Computed values

At the HSE03 level, hexagonal NaCuS (P6$_{3}$/mmc) shows a volume of 18 Å³ per atom. At the GGA-PBEsol level, monoclinic Al$_{4}$N$_{3}$P (Cm) shows a volume of 13 Å³ per atom. According to GGA-PBEsol, trigonal Cd$_{2}$Hg$_{2}$SeTe$_{3}$ (P3m1) has a volume of 33 Å³ per atom. At the MACE-MPA-0 (machine-learned potential) level, monoclinic Ca$_{2}$Tl$_{3}$Al (Cm) shows a volume of 28 Å³ per atom.